First-principles data

Q: What does HSE06 (partly with r2SCAN force constants) + T-matrix and Boltzmann transport give for Er on Ga's site in ZnInGaO4 [R3m] (ordered model, neutral, 1e20 defects/cm³) (remark: the same calculation in r2SCAN missed its lab check; the real, disordered material conducts heat much less well)?
A: The mean phonon-defect scattering rate (1 THz) is 0.32 ns⁻¹ and the mean phonon-defect scattering rate (1.5 THz) is 2.7 ns⁻¹.

Task: estimate the r2SCAN + T-matrix and Boltzmann transport result for an Ir atom occupying a Ga lattice site (IrGa) in monoclinic gallia (octahedral Ga site, neutral charge state, defect concentration 1 × 10²⁰ cm⁻³) (remark: this method missed its lab check).
Answer: mean phonon-defect scattering rate (1.5 THz) 1.9 ns⁻¹, mean phonon-defect scattering rate (2 THz) 6.5 ns⁻¹, mean phonon-defect scattering rate (3 THz) 20 ns⁻¹, mean phonon-defect scattering rate (4 THz) 31 ns⁻¹ and mean phonon-defect scattering rate (6 THz) 37 ns⁻¹